Calculated properties

Formula & Symmetry & Method & Result \\
\hline
WPd4Pt4 & I4/mmm & DFT (r2SCAN) & interband ε2 (3 eV) 17; interband ε2 (5 eV) 5.6 \\
MgPdPt2 & P4/mmm & DFT (r2SCAN) & interband ε2 (3 eV) 11; interband ε2 (5 eV) 5.1 \\
LaMg2Au2Ge2 & R-3m & DFT (r2SCAN) & interband ε2 (0.5 eV) 11; interband ε2 (0.75 eV) 11; interband ε2 (1 eV) 13; interband ε2 (1.25 eV) 16; interband ε2 (1.5 eV) 20; interband ε2 (2 eV) 18 \\
LaIr4B4 & P42/n & DFT (r2SCAN) & interband ε2 (3 eV) 15; interband ε2 (5 eV) 10 \\
Ni2RuZn & P4/mmm & DFT (r2SCAN) & interband ε2 (3 eV) 15; interband ε2 (5 eV) 7.1 \\
SrMg2Al & Cmcm & DFT (r2SCAN) & interband ε2 (0.5 eV) 34; interband ε2 (0.75 eV) 18; interband ε2 (1 eV) 18; interband ε2 (1.25 eV) 37; interband ε2 (1.5 eV) 40; interband ε2 (2 eV) 26 \\
MoCrNi2 & I4/mmm & DFT (r2SCAN) & interband ε2 (0.5 eV) 76; interband ε2 (0.75 eV) 59; interband ε2 (1 eV) 57; interband ε2 (1.25 eV) 48; interband ε2 (1.5 eV) 45; interband ε2 (2 eV) 41 \\
IrIn6Sb2 & P-62m & r2SCAN+rVV10 & interband ε2 (0.5 eV) 95; interband ε2 (0.75 eV) 70; interband ε2 (1 eV) 53; interband ε2 (1.25 eV) 41; interband ε2 (1.5 eV) 41; interband ε2 (2 eV) 30 \\
CaIr2Zn3 & P6/mmm & DFT (r2SCAN) & interband ε2 (3 eV) 9.2; interband ε2 (5 eV) 6.8 \\
V2W2Mo5 & P-1 & DFT (r2SCAN) & interband ε2 (3 eV) 23; interband ε2 (5 eV) 19 \\
Nb5Ni4As4 & I4/m & DFT (r2SCAN) & interband ε2 (0.5 eV) 61; interband ε2 (0.75 eV) 53; interband ε2 (1 eV) 41; interband ε2 (1.25 eV) 34; interband ε2 (1.5 eV) 29; interband ε2 (2 eV) 22 \\
CaPd2Zn4 & P42/mnm & DFT (r2SCAN) & interband ε2 (0.5 eV) 50; interband ε2 (0.75 eV) 20; interband ε2 (1 eV) 16; interband ε2 (1.25 eV) 15; interband ε2 (1.5 eV) 12; interband ε2 (2 eV) 14 \\
CaScPt2 & P4/mmm & DFT (r2SCAN) & interband ε2 (0.5 eV) 37; interband ε2 (0.75 eV) 26; interband ε2 (1 eV) 27; interband ε2 (1.25 eV) 26; interband ε2 (1.5 eV) 16; interband ε2 (2 eV) 8.3 \\
Ba2AgGa & P21/m & DFT (r2SCAN) & interband ε2 (0.5 eV) 52; interband ε2 (0.75 eV) 43; interband ε2 (1 eV) 22; interband ε2 (1.25 eV) 21; interband ε2 (1.5 eV) 19; interband ε2 (2 eV) 13 \\
MgPd5As2 & C2/m & DFT (r2SCAN) & interband ε2 (3 eV) 10; interband ε2 (5 eV) 6.9 \\
Ac2AgO4 & I4/mmm & DFT (r2SCAN) & interband ε2 (3 eV) 0.23; interband ε2 (5 eV) 1.7 \\